Simulation summary

Task: estimate the r²SCAN+rVV10 result for CaHfSb₂ [R3m, rhombohedral].
Answer: absorptive part of the interband relative permittivity at 0.5 eV 6.2, absorptive part of the interband relative permittivity at 0.75 eV 7.1, absorptive part of the interband relative permittivity at 1 eV 17, absorptive part of the interband relative permittivity at 1.25 eV 23, absorptive part of the interband relative permittivity at 1.5 eV 16 and absorptive part of the interband relative permittivity at 2 eV 8.2

Task: estimate the r²SCAN+U shifted to the HSE06 gap result for NiCr₂PaO₈ [I-4m2, tetragonal].
Answer: calculated onset energy in excess of the band gap Eg 0.42 eV, direct absorption onset at α = 10 μm⁻¹ 2.72 eV, direct contribution to the absorption coefficient at 589 nm 0.097 per μm and theoretical maximum power conversion efficiency of a 0.5 μm thick solar cell from direct absorption 13.8 %

Task: estimate the DFT-r2SCAN result for Ca₂NiSn₈ [P4/mmm, tetragonal].
Answer: electric field gradient Vzz at Ca 0.42 ×10²¹ V/m², electric field gradient asymmetry η at the calcium nucleus 0.00, magnitude of the Ca quadrupole coupling constant 0.418 MHz and highest-frequency Ca NQR line 0.090 MHz

Task: estimate the DFT-r2SCAN result for LaAu6Zn6 [Immm].
Answer: absorptive part of the interband relative permittivity at 0.5 eV 130, absorptive part of the interband relative permittivity at 0.75 eV 86, absorptive part of the interband relative permittivity at 1 eV 55, absorptive part of the interband relative permittivity at 1.25 eV 33, absorptive part of the interband relative permittivity at 1.5 eV 26 and absorptive part of the interband relative permittivity at 2 eV 21

Q: What does r²SCAN+rVV10 give for PtTeSe₄ [C2/m, monoclinic]?
A: The elastic stiffness C44 is 22.1 GPa, the elastic stiffness C55 is 10.8 GPa, the elastic stiffness C66 is 9.0 GPa, the elastic stiffness C15 is -1.5 GPa, the elastic stiffness C25 is -1.3 GPa and the elastic stiffness C35 is -5.2 GPa.

Task: estimate the DFT-r2SCAN result for LaSc₂NiRh₂Sn₃ [Amm2, orthorhombic].
Answer: ⟨q_Bader⟩(La) 1.31 e, ⟨q_Bader⟩(Sc) 1.58 e, ⟨q_Bader⟩(Ni) -0.76 e, ⟨q_Bader⟩(Rh) -1.43 e and ⟨q_Bader⟩(Sn) -0.29 e

Q: What does DFT-r2SCAN give for BaPdPtAl5 [Imm2]?
A: The ħω_p is 4.68 eV, the Fermi-surface rms average of vF is 7.60 ×10⁵ m/s, the interconnect figure of merit ρλ is 18.4 ×10⁻¹⁶ Ω m², the lowest Drude plasma frequency is 3.82 eV, the maximum plasma frequency is 5.67 eV and the ρλ along the most favorable axis is 13.0 ×10⁻¹⁶ Ω m².

Task: estimate the DFT-r2SCAN result for Hf₂Nb₂Al₃ [P6/mmm, hexagonal].
Answer: ρλ product along the least favorable axis 18.1 ×10⁻¹⁶ Ω m²

Q: What does DFT-r2SCAN give for Y₂Ni₃Ge [R-3m, rhombohedral]?
A: The number of electrons in occupied 4d states per Y atom is 2.3, the DOS-weighted average of E − EF over occupied Y 4d states is -2.47 eV, the number of electrons in occupied 3d states per Ni atom is 8.8, the DOS-weighted average of E − EF over occupied Ni 3d states is -2.01 eV, the number of electrons in occupied 4s states per Ge atom is 1.4 and the DOS-weighted average of E − EF over occupied Ge 4s states is -9.42 eV.

Q: What does DFT-HSE06 give for HgGa₄Sb₄Te [R3m, rhombohedral]?
A: The calculated electronic band gap is 0.57 eV.

Task: estimate the DFT-r2SCAN result for HfZr2Ni3PdAs4 [Pm].
Answer: ⟨q_Bader⟩(Hf) 1.72 e, ⟨q_Bader⟩(Zr) 1.59 e, ⟨q_Bader⟩(Ni) -0.17 e, ⟨q_Bader⟩(Pd) -0.51 e and ⟨q_Bader⟩(As) -0.97 e

Task: estimate the DFT-r2SCAN result for SrAg2MnS4 [I-42m].
Answer: magnitude of the S quadrupole coupling constant 13.7 MHz and highest-frequency S NQR line 7.87 MHz

Experimentally, BN (P63/mmc) has a refractive index of 2.1 (hexagonal (h-BN), in the basal plane) and a refractive index of 1.72 (hexagonal graphite-type, at 589 nm, along c).
Task: estimate the r²SCAN+rVV10 shifted to the HSE06 gap result for h-BN [P6₃/mmc, hexagonal].
Answer: refractive index at 589 nm (E ⊥ c) 2.09 and c-axis refractive index at 589 nm 1.71

Task: estimate the DFT-r2SCAN result for HfZrTiPd4P4 [Pm].
Answer: ρλ product along the least favorable axis 254 ×10⁻¹⁶ Ω m²

Task: estimate the DFT-r2SCAN result for ErAuIn [P-62m].
Answer: unscreened Drude plasma frequency ħω_p 3.54 eV, lowest principal unscreened plasma frequency 1.80 eV, energy of the lowest-lying plasmon 12.71 eV, localized surface plasmon resonance quality factor −ε1/ε2 at 633 nm 0.02, solar absorptivity of the opaque material 42 % and visible transmittance T_vis at a film thickness of 10 nm 23 %

Task: estimate the r²SCAN+U result for Cs2NpV3F12 [C2/m].
Answer: average volume of cesium atoms by Bader partitioning 37.1 Å³, average volume of neptunium atoms by Bader partitioning 18.9 Å³, average volume of vanadium atoms by Bader partitioning 9.4 Å³ and average volume of fluorine atoms by Bader partitioning 15.0 Å³

Q: What does r²SCAN+U give for Co2TeO3 [C2/c]?
A: The dE_g/dP is 379 meV/GPa, the calculated slope of Eg versus the natural logarithm of volume is -9.09 eV, the calculated dE_g^dir/d ln V is -7.31 eV, the normalized volume derivative of the magnetic moment, (V/M)(dM/dV) is 0.00 and the bulk modulus under hydrostatic loading is 24.0 GPa.

Q: What does DFT-r2SCAN give for Sc2CoAu [P4/mmm]?
A: The average interband ε₂ between 800 and 2500 nm is 21.

Task: estimate the r²SCAN+rVV10 result for Cs2Ce3S6 [C2/m].
Answer: Ce 5d partial density of states at the Fermi level per eV per Ce atom 0.010, Ce 4f partial density of states at the Fermi level per eV per Ce atom 4.60 and S 3p partial density of states at the Fermi level per eV per S atom 0.005

Task: estimate the r²SCAN+U result for BaTi₈O₁₆ [C2/c, monoclinic].
Answer: average volume of barium atoms by Bader partitioning 26.6 Å³, average volume of titanium atoms by Bader partitioning 7.1 Å³ and average volume of oxygen atoms by Bader partitioning 13.6 Å³

Q: What does DFT-r2SCAN give for NbVSb₄ [Cm, monoclinic]?
A: The elastic stiffness C44 is 96.9 GPa, the elastic stiffness C55 is 69.5 GPa, the elastic stiffness C66 is 63.6 GPa, the elastic stiffness C15 is 7.0 GPa, the elastic stiffness C25 is 12.8 GPa and the elastic stiffness C35 is -11.3 GPa.

Task: estimate the DFT-r2SCAN result for YCoS3 [Pnma].
Answer: me* along b 0.89 mₑ, electron effective mass along c 0.95 mₑ and electron effective mass along the a axis 1.7 mₑ

Q: What does r²SCAN+rVV10 give for the 193Ir Mössbauer parameters of InIrSe₃ [R-3, rhombohedral]?
A: The Ir Mössbauer isomer shift with respect to iridium metal is -0.98 mm/s.

Q: What does DFT-r2SCAN give for Hf₂Zr₄In₃N₃ [C2/c, monoclinic]?
A: The ρλ product along the least favorable axis is 20.7 ×10⁻¹⁶ Ω m².

Task: estimate the DFT-r2SCAN result for NaPb2IO6 [P21/c].
Answer: number of electrons in occupied 2p states per O atom 5.0 and occupied O 2p band centre relative to the VBM -2.39 eV

Task: estimate the r²SCAN+rVV10 result for ZnPt₃O₈ [R-3m, rhombohedral].
Answer: CIE 1976 lightness 51, CIELAB a* 0.00, b* value -4 and C* value in CIELAB color space 4

Q: What does DFT-r2SCAN give for K₄Mg₃H₁₀ [I4/mmm, tetragonal]?
A: The electron effective mass mn* (density of states) is 1.3 mₑ, the effective DOS Nc (T = 300 K) is 3.9e+19 per cm³, the energy distance from the lowest conduction band to the next is 0.67 eV, the mh* is 1.1 mₑ, the hole DOS mass mdh is 2.0 mₑ and the effective density of states in the valence band at 300 K is 6.8e+19 per cm³.

Q: What does r²SCAN+U give for Ca₂V₃O₈ [C2/m, monoclinic]?
A: The average volume of calcium atoms by Bader partitioning is 12.2 Å³, the average volume of vanadium atoms by Bader partitioning is 7.0 Å³ and the average volume of oxygen atoms by Bader partitioning is 13.9 Å³.

Task: estimate the DFT-r2SCAN result for Sr₃Au₄In₇ [C2/m, monoclinic].
Answer: shortest Au–In bond length 2.80 Å and shortest Sr–Au bond length 3.34 Å

Q: What does r²SCAN+U give for BiNi₂SnO₆ [R3, rhombohedral]?
A: The ⟨q_Bader⟩(Bi) is 2.19 e, the ⟨q_Bader⟩(Ni) is 1.32 e, the ⟨q_Bader⟩(Sn) is 2.52 e and the ⟨q_Bader⟩(O) is -1.23 e.

Task: estimate the r²SCAN+U result for HgMnF₆ [R-3, rhombohedral].
Answer: volume 13.3 Å3/atom

Q: What does DFT-r2SCAN give for V₂S₃ [P2₁/m, monoclinic]?
A: The bulk modulus K is 74 GPa.